Stillinger-Weber (force field) predicts that ordered ZnS0.6Te0.4 in C2 has a volume per atom of 23.4 Å^3/atom.

PET-MAD-S 1.6 (machine-learned potential) predicts that Ag3SeTe5Tl3 in Cm has a ΔE_f of -0.16 eV atom⁻¹.

PET-OMAD-S (machine-learned potential) predicts that B2 RuSc in Pm-3m has a Voigt–Reuss–Hill shear modulus of 48.80 GPa, a polycrystalline Young's modulus (Hill) of 131.3 GPa, a C11 of 227.2 GPa, a C12 of 98.07 GPa, a C44 of 40.43 GPa and a highest phonon frequency at q = 0 for the cell used in the calculation of 270.1 cm⁻¹. Experimentally, it has a Young's modulus of 155 GPa (B2).

hybrid DFT (HSE06) gives NbTiVW in F-43m (biaxial ε_∥ = -1.5%, (001) plane) a lowest ω_opt(Γ) (< 0 if imaginary) of 145.2 cm⁻¹.